low quartz (silica), hafnium–potassium complex (Hf<sub>Si</sub>–K<sub>i</sub>), charge +1, atom: K with 8 O at 2.42 to 2.98 Å and 3 Si at 2.96 to 3.09 Å, part of the defect by r2SCAN meta-GGA → ground-state Bader charge of K 0.84 e